Calculated properties

Within r2SCAN, BiInNi2Ti2 (space group I-42d, No. 122) is found to have a hole effective mass mh* harmonically averaged over directions of 0.851 m0 and a largest normal-mode wavenumber at the simulation cell's Brillouin-zone center of 251.5 cm-1.
Within r2SCAN, Zn2Cd3MgSe6 (space group P3m1, No. 156) is found to have a hole effective mass mh* harmonically averaged over directions of 0.387 m0.
Within N12, Na2BaSrSb2 (space group P-4m2) is found to have a hole effective mass mh* harmonically averaged over directions of 1.045 m0, an isotropic shear modulus μ (Hill approximation) of 10.78 GPa, a VRH Young's modulus of 27.99 GPa, an elastic modulus C11 of 37.80 GPa and an elastic modulus C12 of 18.01 GPa.
Within r2SCAN, Zn2Hg2CdS5 (space group R3m, No. 160) is found to have a hole effective mass mh* harmonically averaged over directions of 0.303 m0.
Ba2V2O7 (space group C2/m) was studied in r2SCAN-L, where its hole effective mass mh* harmonically averaged over directions equals 3.039 m0.
PdRb2F2I2 (space group Pmm2, No. 25) was studied in PBEsol (remark: doubtful), where its hole effective mass mh* harmonically averaged over directions equals 1.199 m0.
Within r2SCAN+D4, Cs3Br2Cl (space group Cmcm) is found to have a hole effective mass mh* harmonically averaged over directions of 1.940 m0 and a largest normal-mode wavenumber at the simulation cell's Brillouin-zone center of 114.6 cm-1.
Na2CsI3 (space group P-3m1, No. 164) was studied in rSCAN, where its hole effective mass mh* harmonically averaged over directions equals 1.063 m0.
Within r2SCAN+rVV10, GeGaSbSe (space group P3m1, No. 156) is found to have a hole effective mass mh* harmonically averaged over directions of 0.235 m0.
Within PBEsol+D3(BJ), BaAlGaB2O7 (space group R3) (remark: doubtful) is found to have a hole effective mass mh* harmonically averaged over directions of 5.911 m0.
Cs2SiGeH6 (space group Pm) was studied in PBEsol+D3, where its hole effective mass mh* harmonically averaged over directions equals 1.215 m0.
Within MS0, LiCaCl3 (space group R3c) is found to have a hole effective mass mh* harmonically averaged over directions of 1.475 m0.
Within r2SCAN, Co3Mn3Zr3SiGe2 (space group Imm2, No. 44) is found to have a hole effective mass mh* harmonically averaged over directions of 0.466 m0, a largest normal-mode wavenumber at the simulation cell's Brillouin-zone center of 323.9 cm-1 and an enthalpy of mixing ΔH_mix from the F-43m end members ZrMnCoGe and ZrMnCoSi of -0.316 meV per atom.
SnTiS2Te2 (space group C2, No. 5) was studied in TM, where its hole effective mass mh* harmonically averaged over directions equals 1.400 m0.
Nb2YCs3O8 (space group P-3m1, No. 164) was studied in PBEsol (remark: doubtful), where its hole effective mass mh* harmonically averaged over directions equals 3.259 m0.
Within PBEsol, rubidium zinc chloride (space group I4/mmm, No. 139) is found to have a hole effective mass mh* harmonically averaged over directions of 0.860 m0, an isotropic shear modulus μ (Hill approximation) of 9.66 GPa, a VRH Young's modulus of 25.29 GPa, an elastic modulus C11 of 38.71 GPa and an elastic modulus C12 of 9.45 GPa.